At the optB88-vdW//r2SCAN+rVV10 level, the reaction O-H* + Ru(tmm)(CO)3 → O-Ru(CO)3(tmm·H)* (Ru(tmm)(CO)3 = tricarbonyl(trimethylenemethane)ruthenium) at a full inhibitor layer of tris(dimethylamino)(methyl)silane (bound by SiMe(NMe2)3 + H* → SiC5H15N2* + C2H7N; 0.7 per nm²) on methyl-functionalized amorphous SiO₂ (model of SiOCH) with 2.8 Si-CH₃/nm² and 1.4 OH/nm² (supercell area of 1.45 nm²) (remark: not checked against measurements; one patch of a glass that a learned potential made; the slab may have a lower form) shows a transition-state energy (relative to the separated reactants) of 0.99 eV, an activation barrier (from the adsorbed state) of 1.76 eV, a shift of the transition-state energy by the inhibitor (inhibited less uninhibited surface, each at its best site) of 0.76 eV and a reaction energy (from the separated reactants to the adsorbed products) of 0.09 eV.

At the RPBE level, Mg at the Σ11(332)[11̄0] STGB in bcc Mo (solute coverage 1.07 atoms/nm²) (remark: the same calculation in r2SCAN missed its lab check) shows a segregation energy from its most stable site in bulk Mo (negative if bound) (most stable site) of -0.28 eV.

According to rev-vdW-DF2, SiCl₃ adsorbed on the mixed cobalt/silicon-terminated (100) face of CoSi already covered with 7.7 oxygen atoms per square nanometer (A = 1.17 nm²) (remark: this method missed its lab check on clean surfaces; the surface itself rearranges; the layer rearranges into a lower form than its reference; the layer has a lower arrangement that the search missed) has a formation energy (against HCl(g), SiH4(g) and H2(g)) of -4.05 eV and a change in adsorption energy from the clean surface (positive if weaker) of -0.20 eV.

According to RPBE on r2SCAN+rVV10 geometries, a short-circuited metal-ferroelectric-metal capacitor of P4mm PbTiO₃(001) with SrO-terminated SrRuO₃(001) as the metal (17 cation planes thick, ending in TiO2, cubic perovskite SrRuO3 strained to fit the film, abrupt single-domain model, with Zr in place of all the outermost cations at its top interface, polarized toward the top interface) (remark: not checked against measurements; sensitive to spin; a band edge is near the Fermi level in r2SCAN+rVV10, so carriers may spill into the film; sensitive to spin in the reference capacitor; carriers spilled into the film in r2SCAN+rVV10, so barriers and fields reflect a pinned band edge, not the interface in the reference capacitor) has a shift of the top interface's electron barrier from the stoichiometric interface's of 0.18 eV.

At the r2SCAN+rVV10//rev-vdW-DF2 level, the NH(a) → H(a) + N(a) dissociation step on the Ru(101̄5) facet (remark: not checked against measurements) shows a reaction energy (each species adsorbed separately) of -0.35 eV.

According to RPBE on rescaled r2SCAN geometries, a free-standing (110) slab, 0.4 nm thick, of NiAl (Pm3̄m, no. 221) (at 300 K, for charge transport in the [001] direction in a slab of 2 atomic planes) (remark: not checked against measurements) has a ballistic conductance per width (Fermi level shifted by -0.2 eV) of 6.97 G₀/nm, a ballistic conductance per width (Fermi level shifted by -0.1 eV) of 7.52 G₀/nm, a ballistic conductance per width (Fermi level shifted by +0.1 eV) of 6.08 G₀/nm and a ballistic conductance per width (Fermi level shifted by +0.2 eV) of 5.97 G₀/nm.

At the DD-PBE0 level, Cl on O's site in amorphous InGaZnO4 of low density (4.75 g/cm³) (at an O site originally bonded to Ga at 1.81 Å, In at 2.05 Å, In at 2.21 Å, Fermi level at the conduction band minimum, against ½Cl2 and ½O2) (remark: a learned potential made the glass; not checked against measurements; one site in one model; may include the glass's own relaxation) shows a formation energy (charge +1) of 2.23 eV.

At the LDA level, perovskite BaTiO3 ((111) film at -2% biaxial strain, space group R3m, pseudocubic axes a ≤ b ≤ c) (remark: not checked against measurements; the cell is polar, so this may be a frozen ferroelectric's response) shows an ionic polarization from formal charges of 11.8 μC/cm².

At the PBEsol ΔSCF on HSE06 geometries level, an O atom (bonded to 3 Zr at 2.08 to 2.17 Å; 4.4 Å into the amorphous ZrO2 from the SiO2/ZrO2 interface nearest the channel's upper face) in a stack of ZrO₂/SiO₂ (IL)/Si(001) (remark: atoms' shifts narrowly missed their lab check; one small model of the interface; a final state kept from drawing electrons into an empty level; includes this model's interface dipole) shows a core-level O 1s binding-energy shift (relative to the mean line inside the amorphous SiO2 on the channel's upper face) of -1.76 eV, an initial-state part of the O 1s shift (relative to the mean line inside the amorphous SiO2 on the channel's upper face) of -0.26 eV and a final-state (screening) part of the O 1s shift (relative to the mean line inside the amorphous SiO2 on the channel's upper face) of -1.50 eV.

According to HSE06 at r2SCAN's lattice, the H–O complex (Hᵢ–O_{As}) in zinc blende AlAs (F4̄3m, no. 216) (charge 0, Cs symmetry, local vibrational mode: the 2nd highest of 10 found about its light atoms, a bend or wag of H across its bonds to Al and Al) (remark: further local modes may be missing) has a harmonic wavenumber (64-site cell, one k-point) of 729 cm-1.

At the DD-r2SCAN level, a Fe substitutional (Fe_{Si}) in diamond cubic Si (global-minimum configuration found for each charge state) shows a relaxation volume (charge +1, Fermi level at the valence band top) of 1.1 Å³, a relaxation volume (charge +1, Fermi level at the conduction band bottom) of -1.6 Å³, a slope of the formation energy with tensile biaxial strain in the (001) plane (charge +1, Fermi level at the valence band top, minimum over orientations) of -52 meV/%, a slope of the formation energy with tensile biaxial strain in the (001) plane (charge +1, Fermi level at the valence band top, maximum over orientations) of 77 meV/%, a slope of the formation energy with tensile strain under uniaxial stress along [110] (charge +1, Fermi level at the valence band top, minimum over orientations) of -24 meV/% and a slope of the formation energy with tensile strain under uniaxial stress along [110] (charge +1, Fermi level at the valence band top, maximum over orientations) of 36 meV/%.

At the r2SCAN+rVV10 level, the polar Pca2₁ phase of ZrO₂ with 6.25 cat.% Cr and compensating vacancies on 1.56% of O sites (zero stress, single Zr₃₀Cr₂O₆₃ SQS, homogeneous polarization switching via Pbcm, O ions crossing the cation planes) (remark: not checked against measurements) shows a switching barrier of 167.3 meV per formula unit, an energy of the reversed state relative to the start, with the dopants left in place of 30.7 meV per formula unit and a spontaneous polarization (half the charge switched along c) of 73.1 μC/cm².

According to PBE0-D3(BJ), the gas-phase reaction AlH2(NHMe) → AlH2 + NHMe has a Al-N distance to the leaving ligand in the reactant of 1.767 Å, a total Wiberg-Mayer bond order to the leaving ligand of 1.01, a relaxed force constant of the bond that breaks of 394 N/m, a Bader charge on the leaving ligand in the reactant of -0.79 e and an electronic dissociation energy to unrelaxed fragments of 425 kJ/mol.

According to r2SCAN ΔSCF on r2SCAN+rVV10 geometries, a C atom (bonded to H and 2 C) of intact adsorbed acetylacetone (enol) on bare Ge(100), with buckled dimers (p(2×2)) (coverage 0.78 per nm²) (remark: not checked against measurements) has a core-level C 1s binding-energy shift (relative to C bonded to H and 2 C in gaseous Hacac) of -1.64 eV, an initial-state part of the C 1s shift (relative to C bonded to H and 2 C in gaseous Hacac) of 0.37 eV and a final-state (screening) part of the C 1s shift (relative to C bonded to H and 2 C in gaseous Hacac) of -2.01 eV.

At the ωB97X-D3(BJ) level, gaseous SOCl (name: chlorooxosulfur) shows a S-O distance of 1.461 Å, a S-Cl distance of 2.041 Å and a Cl-S-O angle of 109 degrees.

At the harmonic transition-state theory on RPBE//rev-vdW-DF2 level, the reaction C2H4* → CH2CH* + H* on Ir(111) shows a log10 of the forward rate constant in s⁻¹ (200 °C) of 9.7, a log10 of the forward rate constant in s⁻¹ (300 °C) of 10.2, a log10 of the forward rate constant in s⁻¹ (400 °C) of 10.5, a log10 of the backward rate constant in s⁻¹ (300 °C, per site at unit coverages) of 8.8 and a log10 of the reaction probability per collision from the gas (300 °C) of -1.8.

At the r2SCAN+rVV10 level, the reaction Si-H + NH3 → Si-NH2 + H2 of one molecule with one Si-H bond in a-SiC:H with 42 at.% H (modeled as Si₄₀C₄₄H₆₀) (at one 1.49 Å bond picked for a low transition state, with the attacked Si bonded to 1 H and 3 C, and the leaving H to 1 Si, with the molecule beside it, before it reacts) (remark: the glass is a bond-switching model) shows a Bader charge of the attacked Si of 2.72 e, a Bader charge of the leaving H of -0.67 e, a Bader charge of the molecule's N of -1.20 e and a Bader charge of the transferred H of 0.40 e.

According to ωB97M-V/SMD//B3LYP-D4, the wet-etch step in which HF and H₃O⁺ in water jointly break the In-O bond of the In₂O₃ cluster model InF₂(H₂O)-OIn(OH)₂(H₂O) (via initial addition of the incoming ligand to the metal, 1 M etchant as a preformed complex, 3 added explicit waters) (remark: this method missed its lab check; the change with temperature is unreliable; rough, as its top isn't a saddle; the metal has fewer neighbors than in many solids, so may react far more easily than its film; the metal may hold too few waters; ωB97M-V's barriers on metals are below measured ones; forms with a further bridge, which can be much lower, were left out) has a Gibbs energy barrier at 80 °C (largest rise from the reactants or any minimum reached first) of 68.1 kJ/mol and a log10 of the Eyring rate per bond in s⁻¹ (80 °C, 1 mol/L of preassociated etchant) of 2.8.

At the LAK on r2SCAN geometries level, a Ga atom (neighbours O at 1.79, 1.79 and 1.83 Å; nearest metal In at 2.90 Å; 2.42 Å from the defect) at an O vacancy (charge +1; the missing O was bonded to 2 Ga and 1 Zn; nearest metals Zn at 2.0 Å, Ga at 2.3 Å, Ga at 2.4 Å, Ga at 3.0 Å and In at 3.4 Å) in amorphous In-Ga-Zn oxide (In:Ga:Zn = 1:3:2) (remark: not checked against measurements; a learned potential made the glass; the isotropic part lacks core polarization; this form is never the stable one in HSE06) shows an isotropic ⁶⁹Ga hyperfine coupling of 792 MHz, a principal ⁶⁹Ga hyperfine value (smallest in size) of 738 MHz, a principal ⁶⁹Ga hyperfine value (middle in size) of 743 MHz and a principal ⁶⁹Ga hyperfine value (largest in size) of 895 MHz.

At the detailed balance with unit sticking on rev-vdW-DF2 level, Mo(CO)₆(ads) on β-Mo₂N(001) (Mo/N-term.) (remark: this method missed its lab check on binding energies) shows a log10 of the desorption rate constant in s⁻¹ (200 °C) of -17.8, a log10 of the desorption rate constant in s⁻¹ (300 °C) of -11.3 and a log10 of the desorption rate constant in s⁻¹ (400 °C) of -6.7.

According to r2SCAN+rVV10, zinc blende GaN with Zn on 8.33% of the cation sites and Si on 8.33% of the cation sites (stress-free, one quasi-random Ga40Zn4Si4N48 cell) (remark: not checked against measurements) has an energy relative to the wurtzite phase of -14.2 meV per formula unit.

At the RPBE level, B2 PdCu (Pm-3m) (remark: not checked against measurements) shows a product ρλ of resistivity and mean free path (constant mean free path) of 10.2 ×10⁻¹⁶ Ω m².

At the PBEsol ΔSCF on r2SCAN+rVV10 geometries level, a C atom (in C4F6; bonded to 2 F and 2 C; one of 2 alike) of reacted octafluorocyclobutane (split into C4F6 (on Ta) and 2 × F (on Ta)) on adsorbate-free cubic-phase TaN(100) with structural distortion (θ = 0.65 nm⁻²) (remark: not checked against measurements; the thin slab distorts; the surface is metastable, as it has a lower form; the slab is probably too thin, so it may be 0.4 eV off; other products may be lower) shows a core-level C 1s binding-energy shift (relative to C bonded to 2 F and 2 C in gaseous C4F8, after adding the adsorbate-free surface's work function) of -2.83 eV.

At the r2SCAN + T-matrix and Boltzmann transport level, a P dopant on an Al site (P_{Al}) in wurtzite AlN (q = -2, P displaced from the lattice site, without electron-phonon scattering, isotropic average) (remark: this method missed its lab check on dopants that give free carriers; the defect's scattering is probably a little low; rough, as it's largely extrapolated to long waves) shows a lattice thermal conductivity at 300 K (1e21 defects/cm³) of 27.5 W/(m K).

According to HSE06-D3//r2SCAN+rVV10, atomic O adsorbed on fluorinated MgO(111), with 13.1 bridging F per nm² (coverage 1.09 per nm²) (remark: not checked against measurements; a bond of the surface opens) has an adsorption energy (negative if bound) of -0.31 eV and an adsorption energy (against half a free O2 molecule) of 2.41 eV.

At the transition-state theory on optB88-vdW//r2SCAN+rVV10 level, MoCl5 adsorbed on a full inhibitor layer of (dimethylamino)trimethylsilane (bound by SiMe3(NMe2) + H* → SiC3H9* + C2H7N; 2.0 per nm²), less one molecule per cell, on (0001) surface of β-Si₃N₄ with 6.0 OH and 6.0 NH groups per square nanometre (in-plane cell area 1.50 nm², pressure of the gas 10 Pa) (remark: not checked against measurements; the slab has a lower form; with estimated vibrations) shows a log10 of the equilibrium fractional coverage by the intact molecule, ignoring reactions (400 °C) of -2.6.

At the ωB97X-D3(BJ) level, gaseous SiMe2(NHMe)⁻ (singlet, anion of: dimethyl(methylamido)silicon) shows a shortest Si-C distance (center to ligand) of 1.946 Å, a longest Si-C distance (center to ligand) of 1.957 Å, a Si-N distance of 1.820 Å, a C-Si-C angle of 96 degrees, a smallest C-Si-N angle of 99 degrees and a largest C-Si-N angle of 102 degrees.

At the r²SCAN level, polar orthorhombic (Pca21) Hf₀.₅Zr₀.₅O₂ with Nb on 6.25% of the cation sites and N on 3.12% of the anion sites (cell and ions relaxed to zero stress, single Hf₁₅Zr₁₅Nb₂O₆₂N₂ SQS cell, single-domain state, 1 along the long axis, 3 along P measured from the fluorite phase) (remark: not checked against measurements) shows an elastic constant C44 of 90 GPa, an elastic constant C55 of 85 GPa and an elastic constant C66 of 124 GPa.

At the rev-vdW-DF2 level, an adlayer of Al(CH3) on Al/Rh-terminated RhAl(110) (1.01 nm² cell) (remark: at best metastable in rev-vdW-DF2; a forced packing, past saturation) shows a work function (10.9 per nm²) of 3.96 eV, a work function (11.9 per nm²) of 3.86 eV and a mean Bader charge per adsorbate (11.9 per nm²) of 0.62 e.

At the LDA level, polar orthorhombic (Pca21) Hf₀.₅Zr₀.₅O₂ with Ce on 12.5% of the cation sites ((111) film, -2% biaxial strain, Hf₁₄Zr₁₄Ce₄O₆₄ SQS cell, single domain, axis 1 = long axis, axis 3 ∥ P (fluorite reference)) (remark: not checked against measurements) shows an elastic constant C44 of 82 GPa, an elastic constant C55 of 89 GPa and an elastic constant C66 of 125 GPa.

At the B3LYP-D4/C-PCM level, the second transition state in the aqueous oxidation of the Si-H bond of SiH(GeH3)2-H (a cluster model of SiGe) by HO2⁻ (3 further explicit waters, etchant at 1 mol/L, multistep oxidation; at this point: H-O forms, Si-H breaks, O-O breaks and H transfer) shows a Si-H distance (bond to the leaving group) of 1.611 Å and a magnitude of the imaginary frequency of 638 cm-1.

At the DD-PBE0 level, N on O's site in amorphous In-Ga-Zn oxide (In:Ga:Zn = 1:1:2) (at an O site originally bonded to Ga at 1.88 Å, Zn at 2.02 Å, Zn at 2.07 Å, Zn at 2.08 Å, Fermi level at the conduction band minimum, against ½N2 and ½O2) (remark: a learned potential made the glass; not checked against measurements, and a related check on crystals missed; one site in one model; may include the glass's own relaxation; includes a lasting rearrangement of the glass) shows a formation energy (charge -1) of 2.68 eV.